DFT results

At the r2SCAN+D3(BJ) level, BiI [Pm-3m] shows a density of 8.659 g/cm³, a mean distance to the nearest neighbour of 3.472 Å, a lattice constant a of 4.009 Å and a shortest distance from Bi to another atom of 3.472 Å. According to DFT (PBEsol), FeGe2 [I4/mcm] has a lattice constant a of 5.819 Å, a lattice constant c of 4.888 Å, a density of 8.069 g/cm³, a mean distance to the nearest neighbour of 2.491 Å, a shortest distance from Ge to its first shell of neighbours of 2.514 Å and a longest distance from Ge to its first shell of neighbours of 3.107 Å. Measurements on it find a = 5.911, c = 5.001 Å (C16 type) and a density of 7.7 g/cm³ (tetragonal). According to DFT (PBEsol), TiCoPtAl [F-43m] (under uniaxial strain of -1.2% in the [001] direction) has a net moment of 0.4 μB/atom. At the DFT-LDA level, RhSn₂ [Cmce] (under uniaxial strain of -1% in the [100] direction) (remark: doubtful: the average over energy may be far from the value at the Fermi level itself, and can even change the other way) shows a density of states within about 0.4 eV of the Fermi level of 0.391 states/eV per atom. At the DFT (PBEsol) level, Pd3NiAu2 [P4/mmm] shows a volume of 15 Å³/atom. According to DFT (PBEsol), Pb₂Zn₃S₅ [R3m] (under 4.5 GPa pressure) has a calculated band gap of 0.3 eV. At the r2SCAN+rVV10 level, Ti₂Ru₂CoCuAl₂ [P-4m2] (P-4m2 configuration, 33% heteroatomic pairs) shows a density of states within about 0.4 eV of the Fermi level of 0.360 states/eV per atom. According to HSE06+D3(BJ), SnZr₂S₃Se₃ [R3] has a calculated band gap of 0.9 eV.